Computed values

We ran DFT (PBEsol) on Zn2Cd2SSeTe2 (space group No. 38) (ε_biax = -2.4% in the (001) plane, all other strains zero) and found that its harmonic mean of the directional hole effective masses is 0.163 mₑ, its strain energy is 12.64 meV atom⁻¹ and its mean in-plane stress σ_∥ (positive = tensile) is -3.067 GPa.
When calcium bismuth hafnium oxide (CaBi2HfO6) (space group No. 187) is calculated with r2SCAN meta-GGA (remark: doubtful: two programs disagree under PBEsol), the harmonic mean of the directional hole effective masses is 1.780 mₑ.
When SrGeTe2 (space group No. 123) (in the CaGeTe2 lattice) is calculated with DFT-LDA (remark: doubtful), the harmonic mean of the directional hole effective masses is 0.127 mₑ.
We ran DFT (PBEsol) on Ba2MnB2O6 (space group No. 166) (remark: not the ground state; doubtful) and found that its harmonic mean of the directional hole effective masses is 2.226 mₑ.
When C18H8N4O2 (space group C2/m) is calculated with r2SCAN+D3(BJ) (remark: doubtful), the harmonic mean of the directional hole effective masses is 1.924 mₑ.
We ran r2SCAN meta-GGA on Pb4TaNbO9 (space group P3c1) and found that its harmonic mean of the directional hole effective masses is 0.893 mₑ.
We ran rVV10 on C8H10N2 (space group No. 14) (at p = 8 GPa) and found that its harmonic mean of the directional hole effective masses is 1.268 mₑ.
We ran r2SCAN-L on calcium magnesium selenide (CaMg5Se6) (space group No. 12) (biaxial ε_∥ = +0.8%, (100) plane) and found that its harmonic mean of the directional hole effective masses is 0.464 mₑ, its strain energy is 1.020 meV atom⁻¹ and its mean in-plane stress σ_∥ (positive = tensile) is 1.034 GPa.
We ran mBJ on ilmenite-type ZnTiO3 (space group No. 148) (ε_biax = +3% in the (0001) plane, all other strains zero) (remark: doubtful) and found that its harmonic mean of the directional hole effective masses is 2.016 mₑ.
We ran r2SCAN meta-GGA on lithium aluminum titanium oxide (LiAlTi2O6) (space group No. 25) and found that its harmonic mean of the directional hole effective masses is 1.736 mₑ.
We ran r2SCAN+rVV10 on C18H10S4 (space group No. 2) and found that its harmonic mean of the directional hole effective masses is 2.033 mₑ.
When C2H3AgClN (space group No. 11) (at p = 4.5 GPa) is calculated with r2SCAN+D3(BJ) (remark: doubtful), the harmonic mean of the directional hole effective masses is 1.706 mₑ.